Computed values

SnCu2Zr2SiAs2 (P-4m2, tetragonal) by r2SCAN → N_4d(EF) of Zr in states/(eV·Zr atom) 0.28, N_3d(EF) of Cu in states/(eV·Cu atom) 0.032, N_5s(EF) of Sn in states/(eV·Sn atom) 0.015, N_5p(EF) of Sn in states/(eV·Sn atom) 0.093, N_3p(EF) of Si in states/(eV·Si atom) 0.10, N_4s(EF) of As in states/(eV·As atom) 0.002
Ca2AsAt (R-3m, rhombohedral) by r²SCAN+rVV10 → mean atomic volume 32 Å³ per atom